Simulation summary

| formula | system | method | remark | initial-state In 1s binding-energy shift (relative to its element's mean in the defect-free film) [eV] | initial-state In 1s binding-energy shift (relative to the same atom without the defect) [eV] |
|---|---|---|---|---|---|
| amorphous In-Ga-Zn-O (In:Ga:Zn = 5:1:6) | In atom (bonded to 5 O; 3.09 Å from the defect) at interstitial H (charge -1; as H on metal; nearest metals Zn at 1.6 Å, Zn at 1.7 Å, In at 3.1 Å, In at 3.4 Å and Zn at 3.4 Å) | DFT-r2SCAN | not checked against measurements; a learned potential made the glass; usually not the lowest form at this charge; includes a lasting rearrangement of the glass; without the cell's charged background, about 0.2 eV higher per unit of positive charge; with the core hole its sign may differ | 0.28 | -0.03 |
| amorphous In-Ga-Zn-O (In:Ga:Zn = 2:1:1) | In atom (bonded to 6 O; 3.63 Å from the defect) at interstitial H (charge -1; as a hydroxyl; nearest metals Ga at 2.4 Å, In at 2.5 Å, Ga at 2.7 Å, Zn at 2.7 Å and In at 2.7 Å) | DFT-r2SCAN | not checked against measurements; a learned potential made the glass; metals trap two of the electrons, and in HSE06 such forms are almost never as stable as charge +1; includes a lasting rearrangement of the glass; without the cell's charged background, about 0.2 eV higher per unit of positive charge; with the core hole its sign may differ | 0.20 | -0.03 |
| amorphous In-Ga-Zn-O (In:Ga:Zn = 3:1:1) | In atom (bonded to 6 O; to 5 O without the defect; 2.85 Å from the defect) at interstitial H (charge +1; as a hydroxyl; nearest metals Zn at 2.3 Å, Zn at 2.5 Å, In at 2.6 Å, In at 2.8 Å and In at 2.8 Å) | DFT-r2SCAN | not checked against measurements; a learned potential made the glass; includes a lasting rearrangement of the glass; without the cell's charged background, about 0.2 eV higher per unit of positive charge; with the core hole its sign may differ | -0.16 | -0.32 |
| amorphous In-Ga-Zn oxide (In:Ga:Zn = 10:1:1) | In atom (bonded to 6 O; 3.87 Å from the defect) at an O vacancy with one H 3.6 Å away (charge -1; as H on metal; the missing O was bonded to 3 In and 1 Zn; the metals nearest to the vacant site are In at 1.7 Å, In at 2.0 Å, In at 2.3 Å, In at 3.5 Å and In at 3.9 Å) | DFT-r2SCAN | not checked against measurements; a learned potential made the glass; it may ionize in a larger cell; metals trap two of the electrons, and in HSE06 such forms are almost never as stable as charge +1; without the cell's charged background, about 0.2 eV higher per unit of positive charge; with the core hole its sign may differ | 0.09 | 0.13 |
| amorphous indium zinc oxide with an atomic In:Zn ratio of 1:5 | In atom (bonded to 6 O; 3.59 Å from the defect) at an O vacancy (charge +2; the missing O was bonded to 4 Zn; nearest metals Zn at 2.2 Å, Zn at 2.2 Å, Zn at 2.3 Å, Zn at 2.6 Å and In at 2.9 Å) | DFT-r2SCAN | not checked against measurements; a learned potential made the glass; without the cell's charged background, about 0.2 eV higher per unit of positive charge; with the core hole its sign may differ | -0.47 | -0.19 |
| a-In2O3 | In atom (bonded to 6 O; 3.48 Å from the defect) at interstitial H (charge -1; as H on metal; nearest metals In at 1.8 Å, In at 2.0 Å, In at 3.1 Å, In at 3.2 Å and In at 3.2 Å) | DFT-r2SCAN | not checked against measurements; a learned potential made the glass; usually not the lowest form at this charge; without the cell's charged background, about 0.2 eV higher per unit of positive charge; with the core hole its sign may differ | -0.28 | -0.06 |
| amorphous indium zinc oxide with an atomic In:Zn ratio of 5:1 | In atom (neighbours O at 2.16, 2.16, 2.24, 2.25 and 2.34 Å; H at 1.87 Å; nearest metal Zn at 3.15 Å; 1.87 Å from the defect) at an O vacancy holding two H (charge 0; as two H on metals; the missing O was bonded to 3 In; nearest metals In at 1.8 Å, In at 2.2 Å, In at 2.3 Å, In at 3.1 Å and In at 3.3 Å) | DFT-r2SCAN | not checked against measurements; a learned potential made the glass; includes a lasting rearrangement of the glass; with the core hole its sign may differ | 0.39 | 0.14 |
| amorphous In-Ga-Zn-O (In:Ga:Zn = 1:4:1) | In atom (bonded to 5 O; to 6 O without the defect; 2.50 Å from the defect) at an O vacancy (charge +2; the missing O was bonded to 3 In and 1 Ga; nearest metals In at 2.4 Å, In at 2.5 Å, In at 2.5 Å, Ga at 2.5 Å and Ga at 3.2 Å) | DFT-r2SCAN | not checked against measurements; a learned potential made the glass; includes a lasting rearrangement of the glass; without the cell's charged background, about 0.2 eV higher per unit of positive charge; with the core hole its sign may differ | 0.15 | 0.17 |
| amorphous In-Zn oxide (In:Zn = 2:1) | In atom (bonded to 6 O; 3.90 Å from the defect) at interstitial H (charge -1; as H on metal; nearest metals In at 1.8 Å, In at 2.1 Å, In at 2.4 Å, Zn at 3.0 Å and Zn at 3.1 Å) | DFT-r2SCAN | not checked against measurements; a learned potential made the glass; usually not the lowest form at this charge; without the cell's charged background, about 0.2 eV higher per unit of positive charge; with the core hole its sign may differ | 0.15 | -0.08 |
| amorphous In-Ga-Zn oxide (In:Ga:Zn = 3:2:1) | In atom (bonded to 5 O and 1 H; to 5 O without the defect; 1.89 Å from the defect) at interstitial H (charge -1; as H on metal; nearest metals In at 1.9 Å, In at 1.9 Å, Zn at 2.3 Å, In at 2.7 Å and Ga at 3.3 Å) | DFT-r2SCAN | not checked against measurements; a learned potential made the glass; usually not the lowest form at this charge; without the cell's charged background, about 0.2 eV higher per unit of positive charge; with the core hole its sign may differ | -0.01 | -0.08 |
| amorphous indium zinc oxide with an atomic In:Zn ratio of 1:1 | In atom (with a share of the trapped electrons; neighbours O at 2.15, 2.26, 2.28 and 2.31 Å; nearest metal Zn at 2.63 Å; 3.48 Å from the defect) at interstitial H (charge -1; as a hydroxyl; nearest metals Zn at 2.5 Å, Zn at 2.5 Å, In at 2.6 Å, In at 2.9 Å and In at 3.1 Å) | DFT-r2SCAN | not checked against measurements; a learned potential made the glass; it may ionize in a larger cell; metals trap two of the electrons, and in HSE06 such forms are almost never as stable as charge +1; includes a lasting rearrangement of the glass; without the cell's charged background, about 0.2 eV higher per unit of positive charge; with the core hole its sign may differ | 0.28 | 0.41 |
| amorphous indium gallium oxide with an atomic In:Ga ratio of 2:1 | In atom (bonded to 6 O; 3.55 Å from the defect) at an O vacancy holding two H (charge 0; as two H on metals; the missing O was bonded to 2 In and 2 Ga; nearest metals Ga at 2.0 Å, Ga at 2.0 Å, In at 2.6 Å, In at 2.6 Å and Ga at 3.5 Å) | DFT-r2SCAN | not checked against measurements; a learned potential made the glass; with the core hole its sign may differ | 0.34 | 0.12 |
| amorphous In-Ga-Zn-O (In:Ga:Zn = 4:2:3) | In atom (bonded to 5 O; to 6 O without the defect; 2.52 Å from the defect) at an O vacancy holding two H (charge 0; as two H on metals; the missing O was bonded to 1 In, 1 Ga and 2 Zn; nearest metals Ga at 1.6 Å, Zn at 1.9 Å, In at 2.5 Å, Zn at 2.7 Å and Zn at 3.4 Å) | DFT-r2SCAN | not checked against measurements; a learned potential made the glass; with the core hole its sign may differ | 0.04 | 0.11 |
| amorphous In-Ga-Zn oxide (In:Ga:Zn = 5:1:3) | In atom (bonded to 5 O; 3.68 Å from the defect) at an O vacancy (charge 0; the missing O was bonded to 1 In, 1 Ga and 1 Zn; nearest metals Ga at 1.4 Å, Zn at 1.6 Å, In at 2.1 Å, Zn at 3.3 Å and Zn at 3.4 Å) | DFT-r2SCAN | not checked against measurements; a learned potential made the glass; with the core hole its sign may differ | 0.06 | 0.01 |
| amorphous In-Ga oxide (In:Ga = 1:2) | In atom (with a share of the trapped electrons; neighbours O at 2.08, 2.23, 2.41 and 2.45 Å; nearest metal Ga at 2.70 Å; 1.87 Å from the defect) at an O vacancy (charge 0; the missing O was bonded to 1 In and 2 Ga; nearest metals Ga at 1.5 Å, In at 1.9 Å, Ga at 2.4 Å, In at 3.2 Å and Ga at 3.6 Å) | DFT-r2SCAN | not checked against measurements; a learned potential made the glass; with the core hole its sign may differ | 0.43 | 0.19 |
| low-density amorphous structure of InGaZnO4 at 5.53 grams per cubic centimetre | In atom (bonded to 4 O; to 5 O without the defect; 2.51 Å from the defect) at an O vacancy with one H 2.5 Å away (charge -1; as H on metal; the missing O was bonded to 4 In; the metals nearest to the vacant site are In at 1.9 Å, In at 2.0 Å, In at 2.5 Å, In at 2.7 Å and Ga at 3.6 Å) | DFT-r2SCAN | not checked against measurements; a learned potential made the glass; metals trap two of the electrons, and in HSE06 such forms are almost never as stable as charge +1; includes a lasting rearrangement of the glass; without the cell's charged background, about 0.2 eV higher per unit of positive charge; with the core hole its sign may differ | 0.17 | 0.24 |
| amorphous In-Ga-Zn-O (In:Ga:Zn = 2:3:1) | In atom (bonded to 5 O; to 6 O without the defect; 2.49 Å from the defect) at an O vacancy (charge 0; the missing O was bonded to 2 In and 1 Ga; nearest metals Ga at 1.5 Å, In at 2.4 Å, In at 2.5 Å, Zn at 2.9 Å and Ga at 2.9 Å) | DFT-r2SCAN | not checked against measurements; a learned potential made the glass; with the core hole its sign may differ | 0.11 | 0.31 |
| amorphous indium zinc oxide with an atomic In:Zn ratio of 1:2 | In atom (bonded to 6 O; 3.71 Å from the defect) at interstitial H (charge -1; as H on metal; nearest metals Zn at 1.6 Å, Zn at 1.7 Å, In at 2.8 Å, Zn at 2.8 Å and Zn at 3.3 Å) | DFT-r2SCAN | not checked against measurements; a learned potential made the glass; usually not the lowest form at this charge; without the cell's charged background, about 0.2 eV higher per unit of positive charge; with the core hole its sign may differ | -0.16 | -0.03 |
| amorphous In-Ga-Zn oxide (In:Ga:Zn = 3:1:2) | In atom (bonded to 5 O; 3.47 Å from the defect) at an O vacancy with one H 2.0 Å away (charge -1; as H on metal; the missing O was bonded to 3 In; the metals nearest to the vacant site are In at 1.7 Å, In at 1.7 Å, In at 2.2 Å, Ga at 3.6 Å and Ga at 3.6 Å) | DFT-r2SCAN | not checked against measurements; a learned potential made the glass; metals trap two of the electrons, and in HSE06 such forms are almost never as stable as charge +1; without the cell's charged background, about 0.2 eV higher per unit of positive charge; with the core hole its sign may differ | 0.19 | -0.01 |
| amorphous In-Ga-Zn-O (In:Ga:Zn = 4:1:1) | In atom (with a share of the trapped electrons; neighbours O at 2.05, 2.09, 2.41 and 2.50 Å; nearest metal In at 2.86 Å; 4.44 Å from the defect) at interstitial H (charge -1; as a hydroxyl; nearest metals Zn at 2.4 Å, In at 2.6 Å, In at 2.7 Å, In at 3.0 Å and In at 3.3 Å) | DFT-r2SCAN | not checked against measurements; a learned potential made the glass; metals trap two of the electrons, and in HSE06 such forms are almost never as stable as charge +1; includes a lasting rearrangement of the glass; without the cell's charged background, about 0.2 eV higher per unit of positive charge; with the core hole its sign may differ | 0.06 | 0.34 |
| amorphous indium gallium oxide with an atomic In:Ga ratio of 3:1 | In atom (bonded to 6 O; 2.80 Å from the defect) at interstitial H (charge -1; as a hydroxyl; nearest metals Ga at 2.3 Å, Ga at 2.4 Å, In at 2.8 Å, In at 3.0 Å and In at 3.1 Å) | DFT-r2SCAN | not checked against measurements; a learned potential made the glass; it may ionize in a larger cell; metals trap two of the electrons, and in HSE06 such forms are almost never as stable as charge +1; without the cell's charged background, about 0.2 eV higher per unit of positive charge; with the core hole its sign may differ | -0.31 | 0.05 |
| amorphous indium zinc oxide with an atomic In:Zn ratio of 1:3 | In atom (bonded to 5 O; 2.91 Å from the defect) at interstitial H (charge +1; as a hydroxyl; nearest metals Zn at 2.3 Å, Zn at 2.5 Å, In at 2.6 Å, In at 2.9 Å and Zn at 2.9 Å) | DFT-r2SCAN | not checked against measurements; a learned potential made the glass; includes a lasting rearrangement of the glass; without the cell's charged background, about 0.2 eV higher per unit of positive charge; with the core hole its sign may differ | -0.16 | -0.07 |
| amorphous In-Ga-Zn-O (In:Ga:Zn = 1:3:6) | In atom (bonded to 5 O; 2.87 Å from the defect) at an O vacancy holding two H (charge 0; as two H on metals; the missing O was bonded to 3 In and 1 Zn; nearest metals Zn at 2.3 Å, In at 2.3 Å, In at 2.4 Å, In at 2.5 Å and In at 3.0 Å) | DFT-r2SCAN | not checked against measurements; a learned potential made the glass; with the core hole its sign may differ | 0.04 | 0.11 |
| amorphous indium gallium oxide with an atomic In:Ga ratio of 1:1 | In atom (bonded to 5 O; to 6 O without the defect; 3.99 Å from the defect) at an O vacancy holding one H (charge -1; as H on metal; the missing O was bonded to 1 In and 2 Ga; nearest metals Ga at 1.7 Å, In at 2.0 Å, Ga at 3.0 Å, Ga at 3.5 Å and Ga at 3.5 Å) | DFT-r2SCAN | not checked against measurements; a learned potential made the glass; it may ionize in a larger cell; metals trap two of the electrons, and in HSE06 such forms are almost never as stable as charge +1; includes a lasting rearrangement of the glass; without the cell's charged background, about 0.2 eV higher per unit of positive charge; with the core hole its sign may differ | 0.06 | -0.16 |
| amorphous In-Ga-Zn-O (In:Ga:Zn = 1:2:1) | In atom (bonded to 5 O; 2.58 Å from the defect) at an O vacancy holding one H (charge +1; as H on metal; the missing O was bonded to 1 In and 2 Ga; nearest metals Ga at 1.7 Å, In at 2.7 Å, Ga at 2.9 Å, Ga at 3.0 Å and Zn at 3.1 Å) | DFT-r2SCAN | not checked against measurements; a learned potential made the glass; without the cell's charged background, about 0.2 eV higher per unit of positive charge; with the core hole its sign may differ | -0.34 | -0.01 |
| amorphous In-Ga-Zn oxide (In:Ga:Zn = 1:1:2) | In atom (with a share of the trapped electrons; neighbours O at 2.11, 2.12 and 2.39 Å; nearest metal Zn at 2.68 Å; 1.38 Å from the defect) at an O vacancy with one H 4.8 Å away (charge -1; as H on metal; the missing O was bonded to 1 In and 2 Zn; the metals nearest to the vacant site are In at 1.4 Å, Zn at 2.0 Å, Zn at 2.5 Å, Zn at 3.1 Å and Zn at 3.3 Å) | DFT-r2SCAN | not checked against measurements; a learned potential made the glass; metals trap two of the electrons, and in HSE06 such forms are almost never as stable as charge +1; without the cell's charged background, about 0.2 eV higher per unit of positive charge; with the core hole its sign may differ | 0.06 | -0.03 |
| amorphous In-Ga-Zn-O (In:Ga:Zn = 2:1:2) | In atom (bonded to 6 O; 2.37 Å from the defect) at an O vacancy (charge +2; the missing O was bonded to 2 In and 1 Zn; nearest metals In at 1.7 Å, In at 2.4 Å, Zn at 2.8 Å, Ga at 3.1 Å and Zn at 3.5 Å) | DFT-r2SCAN | not checked against measurements; a learned potential made the glass; without the cell's charged background, about 0.2 eV higher per unit of positive charge; with the core hole its sign may differ | 0.14 | 0.41 |